[TASK] Mg3Ge9B36C in R3m: computed excess of the least direct gap over the band gap in TASK = 0.00 eV
[TASK] Ga4Te3S in P63mc: computed excess of the least direct gap over the band gap in TASK = 0.00 eV
[TASK] AgIn2PSe2 in I-4m2: computed excess of the least direct gap over the band gap in TASK = 0.00 eV
[TASK] MgCd2ZnTe4 in I-4: computed excess of the least direct gap over the band gap in TASK = 0.00 eV
[TASK] Na6Ge2S7 in C2/c: computed excess of the least direct gap over the band gap in TASK = 0.00 eV
[TASK] CaSnO3 in I4/mcm: computed excess of the least direct gap over the band gap in TASK = 0.00 eV
[TASK] Mg2VN3 in Cmc21: computed excess of the least direct gap over the band gap in TASK = 0.32 eV
[TASK] Ba8Ti3Nb4O24 in P3m1: computed excess of the least direct gap over the band gap in TASK = 0.00 eV
[TASK] chalcopyrite-type BeSiP2: computed excess of the least direct gap over the band gap in TASK = 0.00 eV
[TASK] Ca10(PO4)6Se in P-3: computed excess of the least direct gap over the band gap in TASK = 0.00 eV
[TASK] RbMg4As2P in P4/mmm: computed excess of the least direct gap over the band gap in TASK = 0.08 eV
[TASK] CuAu-I GaAlAs2: computed excess of the least direct gap over the band gap in TASK = 0.17 eV